Simulation summary

GGA-PBEsol run on CdWN2 (P63mc) (remark: without LO-TO splitting) finished: highest-frequency Γ mode without LO–TO splitting = 733 cm⁻¹
GGA-PBEsol run on Ni3Al (Fm-3m) (remark: without LO-TO splitting) finished: highest-frequency Γ mode without LO–TO splitting = 333 cm⁻¹
PET-OMat-S+D3(BJ) (machine-learned potential) run on BiAsSe3 (R3m), at 3 GPa (remark: without LO-TO splitting) finished: highest-frequency Γ mode without LO–TO splitting = 238 cm⁻¹
MACE-MPA-0 (machine-learned potential) run on TiNi2Si (Fm-3m) (remark: without LO-TO splitting) finished: highest-frequency Γ mode without LO–TO splitting = 296 cm⁻¹
AM05 run on Rb2GeF2Cl4 (C2/m) (remark: without LO-TO splitting) finished: highest-frequency Γ mode without LO–TO splitting = 555 cm⁻¹
r²SCAN run on Ga3B2As4Sb (Cm) (remark: without LO-TO splitting) finished: highest-frequency Γ mode without LO–TO splitting = 594 cm⁻¹
HSE run on LaAgPt2Tl2 (Cccm) (remark: without LO-TO splitting) finished: highest-frequency Γ mode without LO–TO splitting = 188 cm⁻¹
SevenNet-l3i5 (machine-learned potential) run on CaCu2AgZn2 (P-3m1) (remark: without LO-TO splitting) finished: highest-frequency Γ mode without LO–TO splitting = 195 cm⁻¹
GGA-PBEsol run on Y3Sc2InN6 (P3m1) (remark: without LO-TO splitting) finished: highest-frequency Γ mode without LO–TO splitting = 591 cm⁻¹
PET-MAD-S 1.6 (machine-learned potential) run on Sc4Se5S (Pm) (remark: without LO-TO splitting) finished: highest-frequency Γ mode without LO–TO splitting = 335 cm⁻¹
GGA-PBEsol run on Cd2Si (Fm-3m) (remark: without LO-TO splitting) finished: highest-frequency Γ mode without LO–TO splitting = 191 cm⁻¹
HSE run on stannite Cu2ZnSiTe4, at 3 GPa (remark: without LO-TO splitting) finished: highest-frequency Γ mode without LO–TO splitting = 382 cm⁻¹
GGA-PBEsol run on Ir2Co4AlGa5 (I4/mmm) (remark: without LO-TO splitting) finished: highest-frequency Γ mode without LO–TO splitting = 348 cm⁻¹
MACE-MPA-0 (machine-learned potential) run on HfV3N4 (I4/mmm) (remark: without LO-TO splitting) finished: highest-frequency Γ mode without LO–TO splitting = 551 cm⁻¹
r²SCAN run on Ta2VMoGa2 (P-4m2), on the lattice of Hf2VMoGa2 (remark: without LO-TO splitting) finished: highest-frequency Γ mode without LO–TO splitting = 269 cm⁻¹
rigid-ion Morse (force field) run on SrCa3Sn2O8 (Pm) (remark: without LO-TO splitting) finished: highest-frequency Γ mode without LO–TO splitting = 714 cm⁻¹
r²SCAN run on TaWMo4 (Cmmm), -2% biaxial strain in the (010) plane (remark: without LO-TO splitting) finished: highest-frequency Γ mode without LO–TO splitting = 286 cm⁻¹
HSE12 run on Ga2Te5 (I4/m), +1.5% uniaxial strain along [100] (remark: without LO-TO splitting) finished: highest-frequency Γ mode without LO–TO splitting = 240 cm⁻¹
LDA run on MgHfPtZn (F-43m) (remark: without LO-TO splitting) finished: highest-frequency Γ mode without LO–TO splitting = 277 cm⁻¹
GGA-PBEsol run on Cs3Ag2Cl2Br3 (I4/mmm), +2% uniaxial strain along [110] (remark: without LO-TO splitting) finished: highest-frequency Γ mode without LO–TO splitting = 196 cm⁻¹
GGA-PBEsol run on LuFCl2 (C2/c), at 12 GPa (remark: without LO-TO splitting) finished: highest-frequency Γ mode without LO–TO splitting = 561 cm⁻¹
HSE run on Ti2Ru3Al (P4/mmm), +3.6% biaxial strain in the (001) plane (remark: without LO-TO splitting) finished: highest-frequency Γ mode without LO–TO splitting = 380 cm⁻¹
r²SCAN run on Hf5Ga2C3 (R-3m) (remark: without LO-TO splitting) finished: highest-frequency Γ mode without LO–TO splitting = 624 cm⁻¹
r²SCAN run on AgAlSe2 (P-4m2), +0.75% biaxial strain in the (001) plane (remark: without LO-TO splitting) finished: highest-frequency Γ mode without LO–TO splitting = 390 cm⁻¹
GGA-PBEsol run on In3Ga2AsSb4 (R3m), -2.25% uniaxial strain along [0001], other dimensions held (remark: without LO-TO splitting) finished: highest-frequency Γ mode without LO–TO splitting = 244 cm⁻¹
GGA-PBEsol run on Sb2ScAlO6 (R3m), +2.25% shear strain between [1-100] and [0001] (remark: without LO-TO splitting) finished: highest-frequency Γ mode without LO–TO splitting = 746 cm⁻¹
r²SCAN run on SrYIn4 (I-4m2) (remark: without LO-TO splitting) finished: highest-frequency Γ mode without LO–TO splitting = 201 cm⁻¹
MACE-MPA-0 (machine-learned potential) run on LaRh2Li4 (I4/mmm) (remark: without LO-TO splitting) finished: highest-frequency Γ mode without LO–TO splitting = 438 cm⁻¹
HISS run on LiZn2GaCd (I-4m2) (remark: doubtful: it relaxed to a cell whose proportions differ from the given one's by over 8%; without LO-TO splitting) finished: highest-frequency Γ mode without LO–TO splitting = 222 cm⁻¹
GAM run on CsLiI2 (P4/nmm), +3% uniaxial strain along [001], other dimensions held (remark: without LO-TO splitting) finished: highest-frequency Γ mode without LO–TO splitting = 301 cm⁻¹
PET-OMat-S (machine-learned potential) run on ScIn2YN4 (C2/m) (remark: without LO-TO splitting) finished: highest-frequency Γ mode without LO–TO splitting = 554 cm⁻¹
HISS run on Rb2NbSeBr3F2 (Fmm2) (remark: without LO-TO splitting) finished: highest-frequency Γ mode without LO–TO splitting = 633 cm⁻¹